Calculated properties

Within PBEsol, the (1 0 0) BaCrS2 surface (P4/nmm) (9.1-Å-thick slab) is found to have an electron work function of 3.32 eV.
Within PBEsol, the (010) surface of Zr2NiSi2 (C2/m) (5.8 Å film) is found to have an electron work function of 4.12 eV.
the (1 0 0) CuIr2Nb surface (I4/mmm) (7.9-Å-thick slab) was studied in r2SCAN, where its electron work function equals 4.60 eV.
Within r2SCAN, the (1 0 0) AlCu2Pt surface (I-4m2) (5.6-Å-thick slab) (remark: doubtful) is found to have an electron work function of 4.69 eV.
Within mBEEF, the (1 0 0) B2V2Zr surface (I4/mmm) (10.2-Å-thick slab) is found to have an electron work function of 4.26 eV.
the (0 0 1) N2OZr6 surface (Pnnm) (9.7-Å-thick slab) was studied in r2SCAN, where its electron work function equals 2.94 eV.
Within GAM, a film with its surfaces parallel to the (100) planes of BaGePRh2 (roughly 8 Å in thickness, outermost Rh sites occupied by Co) is found to have an electron work function of 3.54 eV.
The (1 1 0) surface plane of LuPo (lutetium polonide) (Fm-3m) (6.5-Å-thick slab) was studied in r2SCAN, where its electron work function equals 3.22 eV.
the (1 1 0) AgHfZr surface (P4/mmm) (4.5-Å-thick slab) was studied in r2SCAN, where its electron work function equals 3.94 eV.
Within PBEsol, the (0 1 0) AuFeSb4 surface (P21/c) (12.8-Å-thick slab) is found to have an electron work function of 4.24 eV.
the (1 1 0) Ag2AlTi surface (P4/mmm) (6.3-Å-thick slab) was studied in HSE06, where its electron work function equals 4.13 eV.
the (1 1 0) CoPt3 surface (P4/mmm) (7.7-Å-thick slab) was studied in PBEsol, where its electron work function equals 5.46 eV.
Within SOGGA, the (1 0 0) AlMo surface (P4/nmm) (6.4-Å-thick slab) is found to have an electron work function of 4.08 eV.
Within PBEsol, a film with its surfaces parallel to the (100) planes of Fe3Ir (approximately 8 Å in thickness, {0001}-oriented with respect to the parent hexagonal axes) (remark: doubtful) is found to have an electron work function of 5.22 eV.
Within HSE06, the (0 0 1) Au2Bi2Ge surface (P-1) (9.0-Å-thick slab) (remark: doubtful) is found to have an electron work function of 3.98 eV.
The (110) surface of CoCu2Al2 (I4mm) (4.2 Å film) was studied in HSE06, where its electron work function equals 4.57 eV.